Simulation summary

Compound  Symmetry  System  Theory  Separation between the conduction band edge and the lowest unoccupied d state (G0W0+SOC, r2SCAN+U starting point) [eV]
PdCuO2  P2/m, monoclinic  start: r²SCAN+U  spin-polarised G₀W₀@r2SCAN+U (with r2SCAN+U's spin-orbit coupling added)  0.00